First-principles data

When intermetallic Ti6InSn [Pmm2] is calculated with HSE06, the theoretical band gap is 0.00 eV. We ran PBEsol on the hafnium tantalum aluminum carbide Hf5TaAlC3 [P3m1] and found that its theoretical band gap is 0.00 eV. When the barium tin oxide Ba6SnO8 [Fm-3m] (on the lattice of Sr6SnO8) is calculated with B1WC, the theoretical band gap is 2.71 eV. When intermetallic NbW5Mo [Fmm2] (+0.75% biaxial strain in the (001) plane) is calculated with HSE06, the theoretical band gap is 0.00 eV. When Nb2RuCu3 [P63/mmc] (on the lattice of Nb2RuAl3) is calculated with HSE06, the theoretical band gap is 0.00 eV. We ran MN15-L on Br [Cmce] (at 4 GPa) and found that its theoretical band gap is 2.32 eV. We ran v2-sregTM on Sr2Fe4GeP3 [Amm2] (+2.25% shear strain between [100] and [010]) and found that its theoretical band gap is 0.00 eV. When the scandium iridium rhodium germanide Sc3IrRhGe [I4/mmm] is calculated with GAM (remark: doubtful: it relaxed to a cell whose proportions differ from the given one's by over 8%), the theoretical band gap is 0.00 eV. When the platinum telluride Pt2Te3 [R-3m] is calculated with r²SCAN-L, the theoretical band gap is 0.00 eV. We ran r²SCAN+rVV10 on the cesium silver iodide Cs3Ag2I [P4/mmm] (+3% uniaxial strain along [100]) and found that its theoretical band gap is 0.48 eV. When the magnesium cadmium zinc selenide MgCdZn4Se6 [P3m1] (-0.75% uniaxial strain along [1-100]) is calculated with HSE06, the theoretical band gap is 1.97 eV. When the magnesium aluminum zirconium oxide MgAl2ZrO6 [P-3m1] is calculated with HSE06, the theoretical band gap is 3.20 eV. We ran DD-RSH-CAM on Sn2H2Cl4 [P2_1/c] and found that its theoretical band gap is 5.82 eV. When HfPtIn [P-62m] is calculated with r2SCAN, the theoretical band gap is 0.00 eV. When SrMg2As2O8 [R-3] is calculated with HSE06, the theoretical band gap is 5.55 eV. When baddeleyite-type TaNO (at 20 GPa) is calculated with r²SCAN+SOC, the theoretical band gap is 2.26 eV. Measurements on TaNO (P21/c) at ambient pressure find a band gap of 2.5 eV (approximate value). We ran HSE06+D3 on KAg2PCl6 [R3] and found that its theoretical band gap is 3.96 eV. We ran MS0 on the platinum mercury fluoride PtHgF6 [R-3] (+0.8% uniaxial strain along [0001]) and found that its theoretical band gap is 2.03 eV. When intermetallic TaV5Rh2 [P-4m2] (+2% biaxial strain in the (001) plane) is calculated with HSE06, the theoretical band gap is 0.00 eV. We ran HSE06 on Sc2Se2Te [Immm] (+1% biaxial strain in the (001) plane) and found that its theoretical band gap is 1.55 eV. When Ba2HgAs2 [Cmc21] (-1.6% biaxial strain in the (001) plane) is calculated with M08-SO, the theoretical band gap is 1.77 eV. We ran N12-SX on HfAgZn2 [Fm-3m] and found that its theoretical band gap is 0.00 eV. We ran HSE06+D3 on AlSeCl [Pmmn] (at 1 GPa) (remark: doubtful: two programs disagree under rev-vdW-DF2) and found that its theoretical band gap is 2.05 eV. When Ge3Pb2C3 [P-6m2] is calculated with HSE06, the theoretical band gap is 0.00 eV. When Zr5Ni2Pt [P-4m2] is calculated with GAM, the theoretical band gap is 0.00 eV. We ran HSE06 on chalcopyrite AIS [I-42d] (-1% uniaxial strain along [110]) and found that its theoretical band gap is 1.55 eV. In the lab, unstrained AgInS2 (chalcopyrite, I-42d) shows a band gap of 1.9 eV. We ran r2SCAN on intermetallic VMnFeSn [F-43m] and found that its theoretical band gap is 0.00 eV. When intermetallic Rh5PtNi4 [P3m1] (-3.6% uniaxial strain along [0001]) is calculated with LDA, the theoretical band gap is 0.00 eV. When C10O10Mn2 [C2/c] (on the lattice of C10O10Tc2) is calculated with HSE06, the theoretical band gap is 3.79 eV. We ran mBEEF on LuWF6 [Fm-3m] (on the lattice of ScWF6) and found that its theoretical band gap is 0.00 eV. We ran MS-B86bl on intermetallic FeCd2Al3Ga3 [P-62m] and found that its theoretical band gap is 0.00 eV. When the chromium molybdenum nitride CrMoN2 [P4/mmm] (at 9 GPa) is calculated with PBEsol, the theoretical band gap is 0.00 eV.